First-principles data

LAK predicts that ordered CdAs0.75P1.25 in P1, No. 1 has a calculated Eg^dir of 1.991 eV.